DFT results

Formula	Space group	Functional	Bulk modulus [GPa]
V-Ni-Ga compound V$_{3}$Ni$_{10}$Ga	C2/m, no. 12	r2SCAN	222
CeCoSi2	Cmcm	r2SCAN	119
KTa$_{2}$Mo$_{2}$Si$_{8}$N$_{16}$	Cmcm, no. 63	r2SCAN	98
Ti$_{5}$C$_{4}$As	P6$_{3}$/mmc, no. 194	r2SCAN	222
CsLiBa$_{2}$TiNb$_{2}$O$_{10}$	C2/m, no. 12	r2SCAN	70
magnesium zinc beryllium telluride (MgZn$_{2}$Be$_{2}$Te$_{5}$)	C2, no. 5	r2SCAN	50
SnHPO$_{3}$	Cc, no. 9	r2SCAN	15
Mg-Ti-Pt compound Mg$_{2}$Ti$_{3}$Pt$_{23}$	P4mm, no. 99	r2SCAN	244
manganese silicide (Mn$_{6}$Si$_{5}$)	Ibam, no. 72	r2SCAN	157
Zr2TiSi4SbSe	Amm2	r2SCAN	112
Ca2Hf3ZrC4O2	Pmma	r2SCAN	182
Mn2RhAu	P4/nmm	r2SCAN	139